First-principles data

* trigonal MgO2H2(0001) on a monoclinic MnPS3(001) substrate: r²SCAN+rVV10 W_sep 0.248 J/m2, shortest distance across the interface 2.42 angstrom, interfacial dipole shift -0.118 eV
* trigonal SiO2(10-10)/rhombohedral MgTiO3(01-12) heterostructure: r²SCAN+rVV10 with HSE06 band edges valence-band offset (film minus the substrate) -0.969 eV, conduction-band offset (film minus the substrate) 1.63 eV
* Fm-3m SrF2(110) on Pn-3m Cu2O(110), fit 2: r²SCAN+rVV10 W_sep 0.886 J/m2, shortest distance across the interface 1.88 angstrom, interfacial dipole shift -1.31 eV
* trigonal SiTe2(10-10) on a cubic KH(100) substrate: r²SCAN+rVV10 (remark: this method failed a lab check: work of separation) W_sep 0.141 J/m2
* Ga0.1875In0.8125As/In0.4375Al0.5625As0.9375Sb0.0625 interface (substrate: InAs(001)): HSE06+SOC conduction-band offset (second layer minus the first layer) 0.635 eV, valence-band offset (first layer minus the second layer) 0.0949 eV, calculated Eg(first layer) 0.262 eV, calculated Eg(second layer) 0.992 eV
* cubic KCl(100)/cubic PbSe(100) heterostructure, lattice match 2: r²SCAN+rVV10 with HSE06 band edges valence-band offset (film minus the substrate) -2.89 eV, conduction-band offset (film minus the substrate) 3.40 eV
* Ni(001) on HfSiO4(101) (zircon structure): r²SCAN+rVV10 with HSE06 band edges Ec − EF at the interface 3.52 eV
* P4/nmm SnO(001) on Cmce P(010): r²SCAN+rVV10 with HSE06 band edges valence-band offset (film minus the substrate) 0.114 eV, conduction-band offset (film minus the substrate) -0.0364 eV
* hexagonal Ti(0001) on a monoclinic ScAl3N4(010) [wurtzite (11-20)] substrate: r²SCAN+rVV10 shortest distance across the interface 1.97 angstrom, interfacial dipole shift 1.89 eV
* cubic GaSb(110)/orthorhombic SrCaSi(100) heterostructure: r²SCAN+rVV10 with HSE06 band edges valence-band offset (film minus the substrate) 0.486 eV, conduction-band offset (film minus the substrate) 0.259 eV
* cubic RbBr(100)/tetragonal Sr4P2O(001) heterostructure: r²SCAN+rVV10 with HSE06 band edges valence-band offset (film minus the substrate) -3.19 eV, conduction-band offset (film minus the substrate) 0.270 eV
* P42/mnm TiO2(110) on I41/amd HfSiO4(101), fit 3: r²SCAN+rVV10 with HSE06 band edges valence-band offset (film minus the substrate) -0.208 eV, conduction-band offset (film minus the substrate) -4.12 eV